Relaxed structures from a DFT study of amorphous W30Si45N25; melt-quenched

They can include metastable forms, forms that only their symmetry keeps from distorting, and reference structures, such as a clean host or a free molecule. Many lattices were held, and may come from another functional. Learned potentials proposed many of the starting structures, and made any amorphous part.

A cell of the glass (35 N, 63 Si and 42 W atoms), relaxed in PBEsol with its volume free:
140
Lattice="12.2973 0 0 0 12.2973 0 0 0 12.2973" pbc="T T T"
Si 3.344 4.11 0.045
N 11.906 0.152 0.071
Si 9.354 4.742 0.088
N 6.681 6.585 0.42
W 9.925 11.537 0.401
Si 2.674 11.593 0.458
N 2.361 5.418 0.686
Si 2.465 7.203 0.72
Si 11.505 3.832 0.767
W 7.285 10.427 0.855
W 9.539 2.226 1.148
N 4.211 7.511 1.071
N 3.948 0.277 1.241
Si 10.643 7.072 1.375
N 3.709 3.213 1.45
Si 7.691 5.679 1.502
W 0.344 11.096 1.486
Si 7.076 2.57 1.68
W 0.215 1.648 1.805
Si 3.006 1.661 1.897
W 0.704 5.515 1.921
N 6.774 4.249 1.965
N 7.695 8.947 2.048
Si 8.17 0.362 2.091
Si 10.739 9.809 2.234
W 5.726 12.008 2.249
W 0.581 7.995 2.425
Si 4.607 9.701 2.471
Si 4.619 6.678 2.582
Si 2.188 9.836 2.643
Si 3.636 4.425 2.722
N 0.767 3.088 2.934
Si 10.604 5.181 2.943
W 10.451 0.098 3.044
W 8.618 7.523 2.952
W 8.493 10.462 3.266
Si 9.952 2.736 3.534
Si 5.936 4.33 3.455
N 3.312 1.703 3.63
Si 2.472 6.696 3.606
Si 6.307 1.671 3.816
Si 0.499 12.102 3.818
Si 10.839 8.211 3.936
Si 6.646 6.481 4.02
W 1.636 4.324 4.157
Si 6.058 10.766 4.424
Si 0.082 6.318 4.472
W 4.688 8.069 4.627
Si 3.404 10.296 4.621
N 9.543 11.534 4.725
W 12.15 2.014 4.782
N 8.69 3.372 4.832
W 4.345 0.378 4.864
W 4.419 3.169 4.888
Si 7.264 8.79 4.935
Si 2.235 1.746 5.048
W 1.885 8.402 5.216
Si 8.159 1.77 5.298
W 10.003 4.835 5.316
N 11.006 9.332 5.285
Si 3.782 5.537 5.381
Si 9.137 7.095 5.356
Si 0.288 10.163 5.428
W 7.021 4.325 5.793
Si 9.484 10.055 5.813
N 5.958 11.782 5.912
Si 12.209 4.165 6.066
Si 9.713 0.259 6.161
Si 2.353 11.829 6.158
N 11.124 1.238 6.281
Si 6.174 6.872 6.421
W 11.462 7.552 6.542
W 6.116 1.512 6.581
W 2.248 3.775 6.768
Si 3.82 9.304 6.943
W 0.037 12.072 7.022
Si 1.236 6.179 7.057
W 8.205 8.327 7.191
Si 8.377 5.758 7.325
W 3.699 6.977 7.325
Si 3.842 1.79 7.403
W 4.801 4.218 7.537
W 4.545 11.575 7.464
W 1.246 8.704 7.722
Si 10.689 5.447 7.773
Si 11.322 9.804 7.919
Si 8.155 0.96 7.957
Si 6.654 10.141 7.95
Si 7.265 3.466 8.085
W 9.224 10.995 8.1
Si 1.499 1.375 8.259
Si 2.128 11.139 8.521
N 4.823 5.863 8.643
N 1.93 6.956 8.582
N 1.393 3.187 8.675
Si 9.474 2.756 8.936
N 10.849 3.954 8.878
W 5.843 7.729 8.871
Si 11.313 12.233 9.247
W 10.637 7.759 9.302
W 6.287 0.04 9.359
N 1.821 9.708 9.456
Si 2.973 3.004 9.609
Si 4.755 10.045 9.614
W 3.55 0.547 9.683
W 5.491 2.701 9.673
Si 8.255 7.939 9.684
Si 0.089 3.745 9.755
N 7.434 6.29 9.811
W 9.224 5.258 9.897
Si 4.144 5.724 10.227
Si 1.908 6.267 10.203
Si 9.904 10.128 10.312
W 9.061 0.524 10.351
N 0.516 5.267 10.423
W 7.36 10.183 10.546
N 5.208 7.011 10.733
N 12.116 7.932 10.672
N 12.244 2.351 10.777
Si 1.285 8.888 10.823
N 5.113 0.855 10.947
Si 0.511 11.681 11.005
Si 8.581 2.906 11.136
N 6.841 3.17 11.157
N 1.998 0.353 11.318
N 2.431 3.162 11.27
N 4.721 4.496 11.325
W 6.669 5.271 11.266
N 2.282 7.601 11.33
W 11.224 6.165 11.38
Si 10.951 1.487 11.579
N 8.038 11.834 11.781
Si 1.332 1.986 11.853
N 0.643 10.129 11.865
W 4.992 11.298 11.883
W 6.815 1.141 11.997
N 6.009 9.377 11.968
N 9.106 9.726 12.023
W 11.092 9.02 12.144
Si 5.494 7.746 12.239

A cell of the glass (35 N, 63 Si and 42 W atoms), relaxed in PBEsol with its volume free:
140
Lattice="12.4062 0 0 0 12.4062 0 0 0 12.4062" pbc="T T T"
W 6.271 2.693 0.059
Si 11.961 3.478 0.221
W 2.092 4.1 0.443
Si 3.919 2.331 0.545
W 0.561 9.317 0.565
W 10.656 10.59 0.63
W 7.709 10.92 0.582
N 6.676 0.519 0.682
Si 7.12 8.43 0.72
W 6.14 5.985 0.933
Si 2.268 6.621 0.91
Si 10.463 8.119 0.853
Si 3.244 10.421 0.945
Si 11.308 0.961 0.954
W 1.073 11.986 1.068
Si 8.262 1.217 1.181
N 1.061 7.678 1.535
N 7.586 2.786 1.633
Si 5.599 11.888 1.65
Si 3.342 0.366 1.737
N 8.475 5.605 1.667
Si 4.021 4.833 1.851
Si 10.988 3.776 2.368
Si 5.001 7.914 2.392
Si 8.06 4.168 2.517
Si 9.673 6.621 2.519
Si 9.086 10.025 2.491
N 1.065 10.267 2.504
W 9.79 12.371 2.681
Si 1.469 3.647 2.848
W 2.407 8.613 2.774
N 10.997 5.48 2.89
W 6.655 9.792 2.868
Si 11.812 10.659 2.978
N 12.279 2.899 3.193
W 0.029 0.876 3.253
N 9.506 3.395 3.431
N 3.516 0.535 3.504
Si 5.732 5.818 3.501
N 4.005 5.131 3.6
W 2.304 11.306 3.729
Si 8.616 1.707 3.791
N 7.035 4.673 3.781
N 1.348 5.234 3.773
Si 2.726 6.443 3.811
Si 8.322 8.054 3.943
Si 7.692 11.825 4.006
N 2.446 2.918 4.09
Si 4.331 9.574 4.091
Si 12.116 5.634 4.191
W 5.144 11.834 4.156
N 11.813 9.718 4.464
N 5.532 2.723 4.629
Si 0.67 8.499 4.665
Si 10.75 0.235 4.935
W 3.908 1.935 4.903
N 11.999 7.142 4.926
Si 10.185 3.533 5.141
W 6.015 7.746 5.113
Si 6.995 3.688 5.168
N 9.297 8.689 5.286
Si 0.913 0.276 5.436
W 2.63 4.494 5.375
N 11.539 4.601 5.529
Si 6.496 10.153 5.534
W 6.786 1.263 5.61
N 10.404 1.866 5.642
Si 10.65 9.663 5.73
N 4.76 0.418 5.926
N 8.733 4.114 5.918
W 2.911 8.666 5.933
Si 4.123 6.371 6.088
N 10.145 11.328 6.079
Si 8.372 11.532 6.372
Si 1.957 10.894 6.481
Si 9.007 1.53 6.594
N 3.475 2.993 6.63
N 6.199 4.349 6.61
W 8.256 7.633 6.563
Si 1.626 6.393 6.718
W 11.404 6.579 6.796
Si 9.165 5.421 7.024
Si 6.339 6.051 7.136
N 11.307 8.709 7.082
W 4.481 11.245 7.112
Si 0.159 4.167 7.184
Si 5.021 3.247 7.359
Si 5.096 8.608 7.367
N 6.153 1.987 7.518
W 7.784 3.216 7.71
W 0.794 8.613 7.811
N 8.253 8.954 7.997
W 2.581 4.306 8.121
W 6.833 10.384 8.138
W 7.3 0.526 8.305
W 3.417 7.023 8.461
Si 3.142 9.57 8.494
Si 11.927 1.936 8.59
W 9.991 8.206 8.706
Si 0.898 10.982 8.735
Si 9.632 1.569 8.809
Si 3.289 0.634 8.854
N 4.588 3.946 8.864
W 10.623 4.41 8.897
N 11.076 6.431 8.881
W 0.69 6.07 9.068
W 8.008 5.697 9.213
Si 5.607 5.311 9.342
N 10.01 10.067 9.525
Si 7.585 8.06 9.562
Si 8.796 11.312 9.553
Si 5.155 11.591 9.64
W 1.091 0.66 10.099
N 4.575 6.51 10.06
Si 5.76 1.485 10.25
W 0.93 3.454 10.164
W 8.113 2.758 10.337
W 3.506 2.825 10.372
W 1.919 8.477 10.429
W 11.795 9.747 10.422
W 2.709 5.674 10.675
Si 6.694 9.952 10.819
W 10.9 6.907 10.854
W 10.702 2.119 11.016
Si 3.948 9.978 11.07
Si 9.756 4.56 11.209
Si 1.656 10.878 11.247
W 9.123 9.103 11.323
Si 7.134 4.782 11.366
N 0.107 8.131 11.386
N 5.334 8.91 11.36
Si 11.678 12.124 11.374
Si 9.315 12.232 11.549
Si 0.359 5.509 11.604
Si 4.835 7.27 11.683
N 8.857 1.511 11.888
N 3.061 7.357 11.904
Si 4.596 4.532 11.961
W 8.623 6.586 12.192
Si 1.624 1.772 12.258
